At the r2SCAN level, an In atom (bonded to 6 O; 3.35 Å from the defect) at an O vacancy holding one H (charge -1; as H on metal; the missing O was bonded to 2 In, 1 Ga and 1 Zn; nearest metals Zn at 1.6 Å, Ga at 2.2 Å, In at 2.4 Å, Ga at 3.1 Å and In at 3.3 Å) in am-InGaZnO₄ (remark: such values missed their lab check, which had only other elements; a learned potential made the glass; metals trap two of the electrons, and in HSE06 such forms are almost never as stable as charge +1) shows a quadrupole coupling C_Q of ¹¹⁵In of -232 MHz and a field-gradient asymmetry η of 0.50.